{"compound": "PtV5", "space_group": "No. 12", "method": "DFT-r2SCAN", "density [g cm⁻³]": 9.262, "nearest-neighbor distance averaged over all atoms [Å]": 2.562, "a [Å]": 9.395, "unit-cell parameter b [Å]": 3.055, "lattice parameter c [Å]": 5.926, "∠(a, c) of the conventional cell [°]": 108.5}
{"compound": "AsIn3P2", "space_group": "No. 21", "method": "PET-OMAD-S (machine-learned potential)", "formation enthalpy [eV/atom]": -0.2}
{"compound": "BCaPt3", "space_group": "No. 99", "method": "PET-OMAD-S (machine-learned potential)", "volume per atom [Å³/atom]": 15}
{"compound": "RhAlBr6", "space_group": "C2", "system": "on the lattice of RhAlCl6", "method": "PBEsol+DMFT", "largest long-lived d-shell local moment in the paramagnetic state [Bohr magnetons]": 0.000, "instantaneous d-shell moment (maximum over sites) [Bohr magnetons]": 1.120}
{"compound": "O2Sn", "space_group": "No. 61", "system": "+1.5% (001) biaxial strain", "method": "DFT-PBEsol", "lowest optical-branch frequency at the BZ center (negative for an imaginary mode) [cm^-1]": 64.05}
{"compound": "MoNb2Ti", "space_group": "No. 12", "method": "DFT-r2SCAN", "density [g cm⁻³]": 8.062, "nearest-neighbor distance averaged over all atoms [Å]": 2.695, "a [Å]": 5.390, "unit-cell parameter b [Å]": 9.326, "lattice parameter c [Å]": 2.844, "∠(a, c) of the conventional cell [°]": 108.3}
{"compound": "β1-AlCu3", "space_group": "No. 225", "method": "DFT-PBEsol", "bulk modulus K [GPa]": 154}
{"compound": "Si8TiVW2", "space_group": "No. 123", "method": "DFT-r2SCAN", "formation enthalpy [eV/atom]": -0.4}
{"compound": "ordered Ga0.5Al0.5As0.75P0.25", "space_group": "No. 42", "method": "DFT-PBEsol", "remark": "without LO-TO splitting", "highest Γ-point phonon frequency [cm^-1]": 411}
{"compound": "Ta3W5", "space_group": "Cmmm", "method": "HISS", "calculated VBM–CBM gap [eV]": 0.0}
{"compound": "Bi2SSe2", "space_group": "No. 166", "method": "DFT (LDA)", "calculated minimum vertical band gap [eV]": 0.301}
{"compound": "AlNbO4", "space_group": "No. 216", "method": "PET-OMAD-S (machine-learned potential)", "volume per atom [Å³/atom]": 24}